When a selenium-on-phosphorus substitution (Se_P) (3-fold site) in VNiP (P-62m, No. 189) (on 1 of 9 sublattice sites) is calculated with r²SCAN, the substitution energy is 2.03 eV.

When the neutral nitrogen interstitial (N_i) in MgCu5 (R32, No. 155) (24-atom host supercell, Mg-rich regime) is calculated with r²SCAN, the formation energy is 1.08 eV.

When a neutral vacant indium site (VIn) in K3InBr4 (I4/mmm, No. 139) (32-atom supercell, elemental reference states) is calculated with r2SCAN+D3(BJ)-ATM, the formation energy is 0.72 eV.

We ran HSE06 on a Sr3MnN3(0001) slab (P63/m, No. 176) (10.4 Å thick layer) and found that its ionization energy is 2.96 eV.

When a MgCdS2(010) slab (Pmmn, No. 59) (15.9 Å thick layer) is calculated with HSE06, the calculated band gap is 2.30 eV.

When InGaS2Se (Cmc21, No. 36) is calculated with HSE06+D3, the lattice constant a is 3.847 Å, the lattice constant b is 19.87 Å, the lattice constant c is 6.209 Å, the density is 4.586 g/cm³, the mean distance to the nearest neighbour is 2.351 Å and the mean spacing of the layers is 9.934 Å.

Experiment gives RuP4 (P-1) a band gap of 0.64 eV (h, triclinic, powder, 400 to 550 K, thermal gap, twice the resistivity activation energy, resistivity vs temperature). When β-RuP4 (P-1, No. 2) is calculated with LDA, the calculated band gap is 1.04 eV.

When a Mg2CdN2(110) slab (I4/mmm, No. 139) (4.4 Å thick layer) is calculated with PET-OMAD-S (machine-learned potential), the surface energy is 0.67 J/m2.

When a RbTlCdSe2(010) slab (C2/m, No. 12) (4.4 Å thick layer) is calculated with PBEsol+D3(BJ), the calculated smallest direct gap is 2.189 eV.

When a LaAu2Ag2(101) slab (I4/mmm, No. 139) (11.5 Å thick layer) is calculated with optB88-vdW, the surface energy is 1.24 J/m2.

When a neutral vacant tungsten site (VW) (16-fold site) in W4Ni9 (R-3m, No. 166) (52-atom supercell) is calculated with SG4, the density of states within about 0.4 eV of the Fermi level is 1.217 states/eV per atom.

When a Nb5Mo4Al(101) slab (P4/mmm, No. 123) (9.5 Å thick layer) is calculated with GGA-PBEsol, the work function is 3.87 eV.

When a neutral silicon-on-rhodium antisite defect (SiRh) (5-fold site) in SrRh6Ge3Si (P-6m2, No. 187) (33-atom supercell, elemental reference states) is calculated with GGA-PBEsol, the formation energy is 1.40 eV.

When Cl substituting for N (site 2 of 2) in AgC4N3 (Ima2) (1 in 12) is calculated with HSE06+D3, the calculated widest gap near the Fermi level is 3.030 eV and the calculated gap between filled and empty levels is 3.030 eV.

We ran v2-sregTM on the (010) surface of La3Ga3Ge (Imm2) (11.1 Å film) and found that its density of states within about 0.2 eV of the Fermi level is 0.801 states/eV per atom.

When Si substituting for Al (4-fold site) in Mg2InAl3O8 (C2/m) (1 in 6) is calculated with r²SCAN, the substitution energy is 3.75 eV.

We ran HSE06 on a neutral vacant boron site (VB) (site 3 of 4) in B4P3As (P3m1, No. 156) (32-atom supercell, elemental reference states) (remark: doubtful: it includes the strain energy of another functional's geometry) and found that its formation energy is 2.75 eV.

When a neutral N vacancy (site 2 of 5) in GaAl7N8 (Fmm2) (64-atom cell) is calculated with PBEsol+D3(BJ), the net spin moment of the cell is 0.999 μB and the largest spin moment on one atom is 0.135 μB.

When a neutral arsenic interstitial (As_i) in AuAsTe (Pnma, No. 62) (24-atom supercell) is calculated with revTPSS, the density of states within about 0.4 eV of the Fermi level is 0.316 states/eV per atom.

We ran r²SCAN on NbVCr4 (F-43m, No. 216) and found that its density of states within about 0.4 eV of the Fermi level is 1.098 states/eV per atom.

We ran HSE06 on a neutral aluminum-on-indium antisite defect (AlIn) (site 2 of 2) in In3Ga3Al2P8 (Pmm2, No. 25) (64-atom supercell, elemental reference states) (remark: doubtful: it includes the strain energy of another functional's geometry) and found that its formation energy is -0.92 eV.

When a neutral F vacancy in Tl2TiFCl4 (P4/mmm) (32-atom cell, from the pure elements) is calculated with GGA-PBEsol, the formation energy is 5.77 eV.

When a barium-on-potassium substitution (BaK) (next to 3 Bi and 6 K) in RbK2Bi (P-6m2, No. 187) (on 1 of 12 sublattice sites) is calculated with r2SCAN+D3(BJ) (remark: doubtful: the moment doesn't fit the electron count, so bands are partly filled on this k-mesh), the calculated gap between filled and empty levels is 0.000 eV.

When Mn substituting for Mo in MoPO4 (Cmcm) (1 in 8) is calculated with GGA-PBEsol (remark: not the ground state), the net spin moment of the cell is 25 μB and the largest spin moment on one atom is 4.189 μB.

We ran HSEsol on a sulfur-on-nitrogen substitution (SN) in filled beta-Mn-type Mo3Ni2N (on 1 of 4 sublattice sites) and found that its density of states within about 0.4 eV of the Fermi level is 0.420 states/eV per atom.

We ran r2SCAN+D3(BJ) on a carbon-on-selenium substitution (CSe) (site 2 of 3) in enargite-type Cu3PSe4 (on 1 of 16 sublattice sites) and found that its substitution energy is 2.56 eV.

We ran WC on a (10-10) film of SrLa2Cu6 (about 13 Å thick ({11-20} on the underlying hexagonal axes), with Ni for the outermost Cu) and found that its work function is 2.90 eV.

We ran GGA-PBEsol on a (10-10) film of CaLa2Te3 (about 12 Å thick ({211} on the underlying cubic axes), with Ce for the outermost La) and found that its mean distance to the nearest neighbour is 3.065 Å, its height between the outermost atoms is 10.19 Å and its distance from a replaced site to the nearest atom of the rest of the film is 3.019 Å.

We ran GGA-PBEsol on a lutetium-on-indium substitution (LuIn) in InBi (P4/nmm, No. 129) (25% Lu doping) and found that its lattice constant a is 5.087 Å, its lattice constant c is 4.309 Å, its mean distance from the doped site to its 12 nearest neighbours is 3.430 Å and its change in volume per atom is -4.497 %.

We ran r²SCAN on a neutral vacant strontium site (VSr) in SrAg2InGa (Imm2, No. 44) (25-atom supercell) and found that its mean outward shift of the defect site's first shell of neighbours is -0.019 Å and its largest shift of a host atom is 0.111 Å.

We ran PET-OMat-S (machine-learned potential) on a neutral ruthenium-on-niobium antisite defect (RuNb) in NbRuNiAl (I-4m2, No. 119) (32-atom supercell, elemental reference states) and found that its formation energy is 0.64 eV.

When an In3Al2PAs4(100) slab (Imm2, No. 44) (6.2 Å thick layer) is calculated with N12-SX, the calculated band gap is 0.81 eV.